DFT results

- the gas-phase dissociative electron attachment e⁻ + Co(CO)(NO)(PH3) → Co(NO)(PH3)⁻ + CO: ωB97M-V//ωB97X-D3(BJ) (remark: not checked against measurements; unsure, as CCSD(T) disagrees; spin-contaminated) thermochemical reaction threshold ΔE(0 K) 0.76 eV
- gas-phase dissociative ionization e⁻ + GeMe(OH)2 → Ge(OH)2 + CH3⁺ + 2 e⁻: r2SCAN-D4//ωB97X-D3(BJ) (remark: not checked against measurements) thermochemical reaction threshold ΔE(0 K) 11.13 eV
- dissociative electron ionisation of an isolated WCl₃(OH) molecule giving neutral WCl₂(OH), Cl⁺ and 2 outgoing electrons: CCSD(T)//ωB97X-D3(BJ) (remark: not checked against measurements) thermochemical reaction threshold ΔE(0 K) 16.58 eV
- gas-phase dissociative electron attachment e⁻ + ZrCl3(NHtBu) → ZrCl3⁻ + NHtBu: ωB97M-V//ωB97X-D3(BJ) (remark: not checked against measurements; a ground state's spin is unsure) thermochemical reaction threshold ΔE(0 K) 2.73 eV
- gas-phase dissociative electron attachment e⁻ + ZrCl2(OtBu) → ZrCl2⁻ + OtBu: ωB97M-V//ωB97X-D3(BJ) (remark: not checked against measurements) thermochemical reaction threshold ΔE(0 K) 3.84 eV
- gas-phase ion-pair formation e⁻ + ZnH(iPr) → Zn(iPr)⁺ + H⁻ + e⁻: ωB97M-V//ωB97X-D3(BJ) (remark: not checked against measurements) thermochemical reaction threshold ΔE(0 K) 9.27 eV
- gas-phase dissociative ionization e⁻ + Ir(MeCp)(cod) → Ir(MeCp) + cod⁺ + 2 e⁻, cod: 1,5-cyclooctadiene: PBE0-D3(BJ)//ωB97X-D3(BJ) (remark: not checked against measurements) thermochemical reaction threshold ΔE(0 K) 13.70 eV
- gas-phase dissociative ionization e⁻ + MoO2Me → MoO2⁺ + CH3 + 2 e⁻: PBE0-D3(BJ)//ωB97X-D3(BJ) (remark: not checked against measurements) thermochemical reaction threshold ΔE(0 K) 11.65 eV